First-principles data

Within PBEsol at r2SCAN's lattice, the oxygen–hydrogen complex (Oᵢ–Hᵢ) in ferroelectric orthorhombic HfO₂ (charge -3, C1 symmetry, local vibrational mode: the 3rd highest of 4) is found to have a harmonic vibrational frequency (96-site supercell, single k-point) of 978 1/cm.

Within GGA-PBEsol, the band of the bend of OH bonded to B (mixed with the symmetric B-O stretch of OH bonded to B; the 3rd highest in wavenumber of 3 such; one mode per cell) at the reacting site before the step B-O-H* + Hf(NMe2)4 → B-O-Hf(NMe2)3* + HNMe2 (earlier: BCl3 binds at O-H and loses Cl as HCl, then H2O replaces the grafted group's Cl with OH, releasing HCl (twice)) on alpha-cristobalite SiO₂ (101) surface carrying 4.9 × 10¹⁴ single silanols/cm² (1.6 nm² cell) (remark: such values missed their lab check in r2SCAN+rVV10) is found to have a harmonic frequency ω of 968 1/cm.

Within GGA-PBEsol, the band of the antisymmetric Si-N stretch of NH bonded to two Si (one mode per cell) at the reacting site after the step N-H* + Si(nPr)(OMe)3 → N-Si(nPr)(OMe)2* + MeOH on (0001) surface of β-Si₃N₄ bearing 6.0 NH₂ and 6.0 NH per square nanometer (1.5 nm² cell) (remark: such values missed their lab check in r2SCAN+rVV10; the product may have lower forms) is found to have a harmonic frequency ω of 952 1/cm.

Within rev-vdW-DF2, the band of the antisymmetric deformation of SiH3 bonded to Si (2 modes per cell) at the reacting site after the step Si2H6(g) → Si2H5* + H* (at two bonded surface atoms (bare Si and bare Ge)) on H-terminated Si(110) (apart from the reaction site) (1.3 nm² cell) (remark: the product may have lower forms) is found to have an intensity-weighted mean harmonic frequency of 911 1/cm.